formula & symmetry & case & method & result \\
\hline
K3SeI & Pnma & (121) facet & r2SCAN+rVV10 & E_surf 0.27 J/m² \\
intermetallic La2Ni2In & Pbam & (320) facet, no spin & r2SCAN & E_surf 1.05 J/m² \\
AgHg2BS4 & Pmn21 & - & an optimally tuned hybrid with spin-orbit coupling & calculated band gap E_g 1.75 eV \\
YCuSi (yttrium copper silicide) & P63/mmc & - & r2SCAN & bulk elastic modulus 101 GPa \\